Calculated properties

PBE+D3 predicts that Ba2O3 [I4_1md] (remark: without LO-TO splitting) has a top zone-centre optical mode of 845 cm⁻¹.
LAK gives WIrO5 [I4mm] a calculated bandgap of 0.00 eV.